DFT results

orthorhombic CoSi (space group Pnma, #62) / PBEsol / mass density: 6.418 g/cc / average nearest-neighbour interatomic distance: 2.256 Å / a-axis length: 5.270 Å / length of lattice vector b: 2.873 Å / c-axis lattice parameter: 5.948 Å / mean interatomic distance between cobalt and its 6 nearest neighbouring atoms: 2.300 Å [experiment: CoSi (cubic, P213): density 6.6 g/cm³]
orthorhombic Ga3AlAs2P2 (space group Cmm2, #35) / PBEsol / mass density: 4.340 g/cc / average nearest-neighbour interatomic distance: 2.391 Å / a-axis length: 7.850 Å / length of lattice vector b: 7.855 Å / c-axis lattice parameter: 5.559 Å / mean interatomic distance between phosphorus and its 4 nearest neighbouring atoms: 2.376 Å
GaAl5Sb3As3 (space group Pm) / PBEsol / mass density: 4.239 g/cc / average nearest-neighbour interatomic distance: 2.529 Å / a-axis length: 7.250 Å / length of lattice vector b: 4.189 Å / c-axis lattice parameter: 10.25 Å / cell angle beta (conventional cell): 90.02 °
rhombohedral InLuO3 (space group R-3, #148) / PBEsol / mass density: 8.522 g/cc / average nearest-neighbour interatomic distance: 2.149 Å / a-axis length: 5.577 Å / c-axis lattice parameter: 14.66 Å / mean interatomic distance between indium and its 3 nearest neighbouring atoms: 2.144 Å [experiment: InLuO3 (P63cm): density 8.3 g/cm³]
Mn2P2As3Br2Cl (space group Cm) / rev-vdW-DF2 / mass density: 4.446 g/cc / average nearest-neighbour interatomic distance: 2.453 Å / a-axis length: 6.812 Å / length of lattice vector b: 11.64 Å / c-axis lattice parameter: 5.573 Å / cell angle beta (conventional cell): 90.24 °
cubic CoNa2KF6 (space group Fm-3m, #225) / PBEsol / mass density: 2.665 g/cc / average nearest-neighbour interatomic distance: 2.186 Å / a-axis length: 8.631 Å / mean interatomic distance between potassium and its 6 nearest neighbouring atoms: 2.412 Å / mean interatomic distance between sodium and its 6 nearest neighbouring atoms: 3.062 Å
TaNbMo2As8 (space group Cm) / r2SCAN / mass density: 8.392 g/cc / average nearest-neighbour interatomic distance: 2.578 Å / a-axis length: 13.64 Å / length of lattice vector b: 3.374 Å / c-axis lattice parameter: 9.222 Å / cell angle beta (conventional cell): 96.64 °
Rb3Ag2AuC6N6 (space group P-1) / PBE / mass density: 2.769 g/cc / average nearest-neighbour interatomic distance: 1.627 Å / a-axis length: 7.994 Å / length of lattice vector b: 8.005 Å / c-axis lattice parameter: 9.970 Å / mean interatomic distance between gold and its 2 nearest neighbouring atoms: 1.976 Å
trigonal SnFe6Ge2Si3 (space group P3m1, #156) / PBEsol / mass density: 6.979 g/cc / average nearest-neighbour interatomic distance: 2.380 Å / a-axis length: 4.986 Å / c-axis lattice parameter: 7.552 Å / mean interatomic distance between germanium and its 6 nearest neighbouring atoms: 2.446 Å / mean interatomic distance between tin and its 6 nearest neighbouring atoms: 2.493 Å
HfTiO4 (space group Pc) / PBE / mass density: 7.300 g/cc / average nearest-neighbour interatomic distance: 1.919 Å / a-axis length: 4.972 Å / length of lattice vector b: 4.977 Å / c-axis lattice parameter: 5.372 Å / cell angle beta (conventional cell): 96.48 ° [experiment: HfTiO4 (Pbcn): density 7.21 g/cm³]
Ti2TaNbNi4Al8 (space group Fmm2) / PBEsol / mass density: 5.978 g/cc / average nearest-neighbour interatomic distance: 2.545 Å / a-axis length: 5.743 Å / length of lattice vector b: 8.739 Å / c-axis lattice parameter: 18.16 Å / mean interatomic distance between tantalum and its 14 nearest neighbouring atoms: 2.805 Å
monoclinic Zn5CdTeS2Se3 (space group Cm, #8) / LDA / mass density: 5.374 g/cc / average nearest-neighbour interatomic distance: 2.383 Å / a-axis length: 19.67 Å / length of lattice vector b: 3.966 Å / c-axis lattice parameter: 6.922 Å / cell angle beta (conventional cell): 96.75 °
monoclinic GaIn5AsN5 (space group Cm, #8) / PBE / mass density: 6.365 g/cc / average nearest-neighbour interatomic distance: 2.145 Å / a-axis length: 6.292 Å / length of lattice vector b: 10.89 Å / c-axis lattice parameter: 6.357 Å / cell angle beta (conventional cell): 109.1 °
cubic Pa2SO3 (space group Pn-3m, #224) / PBEsol / mass density: 9.770 g/cc / average nearest-neighbour interatomic distance: 2.464 Å / a-axis length: 5.691 Å / mean interatomic distance between oxygen and its 4 nearest neighbouring atoms: 2.464 Å / mean interatomic distance between sulfur and its 4 nearest neighbouring atoms: 2.464 Å
triclinic InAlAg2Cl8 (space group P-1, #2) / PBE+D3(BJ) / mass density: 3.723 g/cc / average nearest-neighbour interatomic distance: 2.438 Å / a-axis length: 6.144 Å / length of lattice vector b: 7.353 Å / c-axis lattice parameter: 7.724 Å / mean interatomic distance between aluminum and its 6 nearest neighbouring atoms: 2.360 Å
trigonal ordered In0.25Ga0.75As (space group P3m1, #156) / PBEsol / mass density: 5.379 g/cc / average nearest-neighbour interatomic distance: 2.476 Å / a-axis length: 4.066 Å / c-axis lattice parameter: 13.45 Å / mean interatomic distance between indium and its 4 nearest neighbouring atoms: 2.583 Å / mean interatomic distance between gallium and its 4 nearest neighbouring atoms: 2.475 Å